[HSE06 + SOC] AlP0.375Sb0.625/GaP0.25Sb0.75 heterojunction, pseudomorphic on InP(001): conduction-band offset (second layer minus the first layer) = 0.0383 eV, valence-band offset (first layer minus the second layer) = -0.564 eV, calculated band gap Eg of the first layer = 1.38 eV, calculated band gap Eg of the second layer = 0.858 eV
[r²SCAN] Ru3La on amorphous Al2O3 (remark: a learned potential made the glass): vacuum work function of the separated metal slab = 2.54 eV, unrelaxed work of separation = 2.05 J/m^2
[r²SCAN+rVV10] P6/mmm YSi2(11-20) on I41/a HfGeO4(112) (remark: this method failed a lab check: work of separation): ideal work of separation (W_sep) = 1.65 J/m^2
[r²SCAN+rVV10 with HSE06 band edges] TiSi2(010) (Fddd)/InAs(110) (F-43m) contact (remark: this method failed a lab check: a barrier's change between two metals on one substrate): electron barrier height = -0.392 eV, hole barrier height = 0.683 eV